First-principles data

BaCdSbF (P4/nmm), (100) surface, 4.6 Å film; PBE; E_vac − E_CBM: 3.0 eV
Pb2SSe (R-3m, #166), (11-20) surface, 8.6 Å slab; PBE; E_vac − E_CBM: 3.4 eV
GaAlN2 (R3m, #160), (11-20) surface, 4.7 Å slab; HSE06@PBE; E_vac − E_CBM: 3.7 eV
WMoO6 (Pmn21, #31), 2D slab, 2 layers thick; rVV10; E_vac − E_CBM: 7.6 eV